Computed values

Within r²SCAN+rVV10, In3SbSe2 in I4/mmm is found to have a band centre from the Fermi level (filled shells, Sb 5p) of -3.10 eV, an electrons per atom (filled shells, Se 4p) of 4.5 and a band centre from the Fermi level (filled shells, Se 4p) of -3.64 eV.

Ag2GeSbSe4 in Pmn21 was studied in r²SCAN+rVV10, where its band centre from the Fermi level (filled shells, Sb 5s) equals -9.07 eV, its electrons per atom (filled shells, Sb 5p) equals 2.6, its electrons per atom (filled shells, Se 4p) equals 4.5 and its band centre from the Fermi level (filled shells, Se 4p) equals -3.27 eV.